Computed values

Calculations on an extra Rh atom in amorphous Si4O5N2 (mean over cells' lowest sites) with r2SCAN (remark: not checked against measurements; a learned potential made the glass) yield a (2+/+) level relative to the valence band maximum of 0.03 eV, a (+/0) level relative to the valence band maximum of 1.33 eV and a (0/−) level relative to the valence band maximum of 2.70 eV. With HSE06 on r2SCAN geometries, we obtain for an In atom (bonded to 5 O and 1 H; to 6 O without the defect; 2.20 Å from the defect) at an O vacancy holding two H (charge 0; as two H on metals; the missing O was bonded to 2 In and 2 Ga; nearest metals Ga at 2.0 Å, Ga at 2.0 Å, In at 2.6 Å, In at 2.6 Å and Ga at 3.5 Å) in amorphous In-Ga oxide (In:Ga = 2:1) (remark: such values missed their lab check, which had only other elements; a learned potential made the glass) a ¹¹⁵In quadrupolar coupling constant C_Q of -247 MHz. With HSE06-D3//r2SCAN+rVV10, we obtain for CH₄ on α-cristobalite SiO₂ (101) with 4.9 OCH₃ per square nanometre (coverage 0.61 per nm², intact) (remark: not checked against measurements) an adsorption energy, negative when adsorption is favourable of -0.14 eV. With HSE06, we obtain for Ta_Hf–Sr_Hf in ferroelectric orthorhombic hafnia (charge 0, spin 1/2, about C1 symmetry) (remark: this charge is never the stable one; the electron may be partly the host's own) a summed spin population Σρ(Hf) of -0.02 electrons, a summed spin population Σρ(O) of 1.00 electrons, a summed spin population Σρ(Sr) of 0.02 electrons and a summed spin population Σρ(Ta) of 0.00 electrons. Calculations on an O atom (neighbours Ga at 1.85 Å (which has 3 O), Zn at 1.95 Å (4 O), In at 2.06 Å (6 O); 3.23 Å from the defect) at an O vacancy (charge 0; the missing O was bonded to 3 Ga; nearest metals Ga at 1.4 Å, Ga at 1.6 Å, Ga at 2.1 Å, Ga at 2.8 Å and Ga at 3.4 Å) in amorphous oxide with a metal composition of In:Ga:Zn = 1:4:1 (1 eV broadening, energy scale calibrated to ZnO's measured peak) with r2SCAN with a full core hole (remark: not checked against measurements; a learned potential made the glass) yield a X-ray absorption cross-section σ at O K-edge peak 1 of 3 of 0.95 Mb, a σ_abs at O K-edge peak 2 of 3 of 0.62 Mb and an O K-edge absorption cross section at the 3rd of 3 peaks of 0.55 Mb. Calculations on the etch step (*C)SiH3 + *Si-H → *C-*Si + SiH4(g), where the two that stay were already bonded before the step (SiH4 leaving, with a neighbour's H; once the site has reacted with 2 H2) on 4H-SiC(0001), with one H on each top Si atom (0.98 nm² cell) with HSE06-D3(BJ)//r2SCAN+rVV10 (remark: may include the relief of strain in an etched pit; on the hexagonally stacked one of this polytype's two terraces) yield a calculated HOMO–LUMO gap of the thin slab after the step (including surface states, any gaseous product removed) of 2.72 eV, an E_HOMO − E_vac of the slab (after the step, any gaseous product desorbed) of -5.92 eV and a slab LUMO energy vs. vacuum after reaction, with any gas-phase product removed of -3.20 eV. With LAK on r2SCAN geometries, we obtain for an O atom (bonded to 1 In and 2 Ga; 3.85 Å from the defect) at an O vacancy holding one H (charge -1; as H on metal; the missing O was bonded to 3 Ga; nearest metals Ga at 1.6 Å, In at 2.2 Å, Ga at 2.3 Å, Ga at 2.9 Å and Ga at 3.4 Å) in amorphous In-Ga oxide (In:Ga = 1:2) (remark: such values missed their lab check; a learned potential made the glass; metals trap two of the electrons, and in HSE06 such forms are almost never as stable as charge +1) a C_Q(¹⁷O) of 5.05 MHz. Calculations on an O atom (bonded to 3 Zr at 2.03 to 2.35 Å; 3.6 Å from the defect's centre; 1.7 Å into the amorphous ZrO2 from the interface) at interstitial H (charge -1; 4.0 Å into the amorphous ZrO2 from the interface) in a stack of amorphous ZrO₂/amorphous Al₂O₃ heterostructure with HSE06 ΔSCF (remark: atoms' shifts narrowly missed their lab check; one small model of the interface; includes a wider rearrangement of the stack) yield a ΔEB(O 1s) relative to the same atom in the defect-free system of -0.16 eV.